Computed values

When amorphous Si₀.₉₁Al₀.₀₉O₁.₀₈N₀.₅₈ is calculated with DFT (r2SCAN) (remark: a learned potential made the glass), the ε(0) is 6.04.

When amorphous Ge₅₀S₃₉Si₁₁ is calculated with DFT (r2SCAN) (remark: a learned potential made the glass), the ε(0) is 12.8.

We ran r2SCAN+rVV10 on amorphous Bi₂O₃-doped Ta₂O₅ (7 mol% Bi₂O₃) (remark: a learned potential made the glass) and found that its volumetric mass density is 7.456 g/cm3, its elastic modulus is 86.2 GPa, its average cation coordination is 5.63, its mean bond length ⟨d⟩ is 1.975 Å and its formation energy per atom is -2.94 eV atom⁻¹.

When amorphous Si₀.₇₂B₀.₂₂Mg₀.₀₆O₀.₉₉N₀.₅₆ is calculated with r2SCAN with HSE06's shift (remark: a learned potential made the glass), the calculated Tauc gap is 5.43 eV and the index of refraction at 633 nm is 1.702.

When amorphous Te₅₆Se₂₇Si₁₇ is calculated with r2SCAN+rVV10 (remark: a learned potential made the glass), the volumetric mass density is 4.685 g/cm3, the elastic modulus is 16.4 GPa, the average number of nearest neighbors per atom is 2.42, the mean bond length ⟨d⟩ is 2.548 Å and the formation energy per atom is -0.0829 eV atom⁻¹.

We ran r2SCAN+rVV10 on amorphous C₀.₄Si₀.₄N₀.₂ (2.965 g/cc) (remark: a learned potential made the glass) and found that its elastic modulus is 294 GPa, its average number of nearest neighbors per atom is 3.67, its mean bond length ⟨d⟩ is 1.793 Å, its formation energy per atom is -0.119 eV atom⁻¹ and its pressure is 0.56 GPa.

We ran r2SCAN with HSE06's shift on amorphous P5Se85Te10 (remark: a learned potential made the glass; this method failed a lab check: Tauc gap, between like materials) and found that its calculated Tauc gap is 1.30 eV.

When amorphous Si94B6 oxynitride with 82% N is calculated with r2SCAN+rVV10 (remark: a learned potential made the glass), the volumetric mass density is 2.934 g/cm3, the elastic modulus is 224 GPa, the average cation coordination is 3.98, the mean bond length ⟨d⟩ is 1.715 Å and the formation energy per atom is -1.32 eV atom⁻¹.

When amorphous Zn₀.₆₁In₀.₃Sn₀.₀₉O₁.₂₄ is calculated with DFT (r2SCAN) (remark: a learned potential made the glass), the ε(0) is 14.1.

We ran r2SCAN with HSE06's shift on amorphous La₂O₃-Nb₂O₅ (25 mol% Nb₂O₅, balance La₂O₃) (remark: a learned potential made the glass) and found that its calculated Tauc gap is 4.59 eV and its index of refraction at 633 nm is 2.098.

We ran r2SCAN with HSE06's shift on amorphous Al₂O₃-HfO₂-ZrO₂ (35.4 mol% ZrO₂ and 22 mol% Al₂O₃, balance HfO₂) (remark: a learned potential made the glass) and found that its calculated Tauc gap is 5.38 eV and its index of refraction at 633 nm is 2.001.

We ran r2SCAN with HSE06's shift on amorphous Se₄₅As₄₀Te₁₀S₅ (remark: a learned potential made the glass; this method failed a lab check: Tauc gap, between like materials) and found that its calculated Tauc gap is 1.31 eV.

We ran r2SCAN+rVV10 on amorphous S₄₃Ge₂₅Se₂₄Si₈ (remark: a learned potential made the glass) and found that its volumetric mass density is 3.021 g/cm3, its elastic modulus is 15.6 GPa, its average number of nearest neighbors per atom is 2.66, its mean bond length ⟨d⟩ is 2.261 Å and its formation energy per atom is -0.332 eV atom⁻¹.

When amorphous Hf₀.₉Al₀.₁O₀.₇₈N₀.₇₈ is calculated with r2SCAN with HSE06's shift (remark: a learned potential made the glass), the calculated Tauc gap is 3.29 eV and the index of refraction at 633 nm is 2.439.

When amorphous SiO₂-B₂O₃-Na₂O (17.3 mol% B₂O₃ and 10.9 mol% Na₂O, balance SiO₂) is calculated with r2SCAN with HSE06's shift (remark: a learned potential made the glass), the calculated Tauc gap is 6.93 eV and the index of refraction at 633 nm is 1.462.

We ran r2SCAN+rVV10 on amorphous WO₃/Ga₂O₃-doped ZnO (10.6 mol% WO₃ and 6.4 mol% Ga₂O₃) (remark: a learned potential made the glass) and found that its volumetric mass density is 5.860 g/cm3, its elastic modulus is 84.6 GPa, its average cation coordination is 4.41, its mean bond length ⟨d⟩ is 1.963 Å and its formation energy per atom is -1.74 eV atom⁻¹.